wurtzite AlN with C on 2.08% of the anion sites and O on 2.08% of the anion sites, stress-free, Al48CN46O cell / r2SCAN+rVV10 (remark: this method missed its lab check) / kt² 5.6 %
wurtzite AlN co-doped with Mg (8.33% of cation sites) and Si (8.33% of cation sites), (0001) film, equibiaxial strain +1%, one SQS realization, cell contents Al₄₀Mg₄Si₄N₄₈ / DFT (LDA) (remark: the same calculation in r2SCAN+rVV10 missed its lab check) / kt² 10.8 %
wurtzite AlN co-doped with Sr (8.33% of cation sites) and Hf (8.33% of cation sites), σ = 0, single SQS configuration, Al₄₀Sr₄Hf₄N₄₈ / DFT-PBEsol (remark: the same calculation in r2SCAN+rVV10 missed its lab check) / kt² 7.9 %
wurtzite GaN co-doped with Ca (16.7% of cation sites) and Hf (16.7% of cation sites), (0001) film, equibiaxial strain 0%, one SQS realization, cell contents Ga₃₂Ca₈Hf₈N₄₈ / DFT (LDA) (remark: not checked against measurements) / kt² 7.8 %
wurtzite-type Al₀.₆₇Sc₀.₃₃N with lanthanum substituted on 2.08% of the cation sites, σ = 0, single SQS configuration, Al₃₁Sc₁₆LaN₄₈ / hybrid DFT (HSE06) (remark: the same calculation in r2SCAN+rVV10 missed its lab check) / kt² 21.0 %
wurtzite GaN:Ge with 6.25% cation-site substitution and 2.08% of cation sites vacant for charge compensation, σ = 0, single SQS configuration, Ga₄₄Ge₃N₄₈ / hybrid DFT (HSE06) (remark: not checked against measurements) / kt² 1.7 %
wurtzite-type ZnO with magnesium substituted on 50% of the cation sites, (0001) film, equibiaxial strain +1%, one SQS realization, cell contents Zn₂₄Mg₂₄O₄₈ / DFT (LDA) (remark: not checked against measurements) / kt² 21.2 %
wurtzite-type ZnO with cadmium substituted on 25% of the cation sites, (0001) film, equibiaxial strain -2%, one SQS realization, cell contents Zn₃₆Cd₁₂O₄₈ / DFT (LDA) (remark: not checked against measurements; the gap is narrow, which makes responses unsure) / kt² 5.5 %